At the an optimally tuned hybrid (PBE-based, with a spin-orbit correction) level, RbPO3 (C2/c, monoclinic) shows a calculated smallest vertical gap minus fundamental gap at the optimally tuned hybrid level of 0.00 eV.

According to an optimally tuned hybrid (PBE-based, with a spin-orbit correction), orthorhombic Bi2Se3 has a calculated smallest vertical gap minus fundamental gap at the optimally tuned hybrid level of 0.00 eV.

At the an optimally tuned hybrid (PBE-based, with a spin-orbit correction) level, SrLa2Te4 (I-42d, tetragonal) shows a calculated smallest vertical gap minus fundamental gap at the optimally tuned hybrid level of 0.00 eV.

According to an optimally tuned hybrid (PBE-based, with a spin-orbit correction), In2Se2S (Cc) has a calculated smallest vertical gap minus fundamental gap at the optimally tuned hybrid level of 0.00 eV.

According to an optimally tuned hybrid (PBE-based), clinoenstatite (MgSiO3) (P21/c) has a calculated smallest vertical gap minus fundamental gap at the optimally tuned hybrid level of 0.00 eV, a short-range HFX fraction αSR (tuned) of 37.7 % and a Wannier function spread (tuning orbital) of 0.83 Å².

At the an optimally tuned hybrid (PBE-based) level, SiO2 (Ama2) shows a calculated smallest vertical gap minus fundamental gap at the optimally tuned hybrid level of 0.00 eV, a short-range HFX fraction αSR (tuned) of 40.0 % and a Wannier function spread (tuning orbital) of 1.23 Å².

At the an optimally tuned hybrid (PBE-based, with a spin-orbit correction) level, OsSbTe (P2_1/c, monoclinic) shows a calculated smallest vertical gap minus fundamental gap at the optimally tuned hybrid level of 0.31 eV.

At the an optimally tuned hybrid (PBE-based) level, B2O3-II shows a calculated smallest vertical gap minus fundamental gap at the optimally tuned hybrid level of 0.22 eV, a short-range HFX fraction αSR (tuned) of 38.1 % and a Wannier function spread (tuning orbital) of 0.77 Å².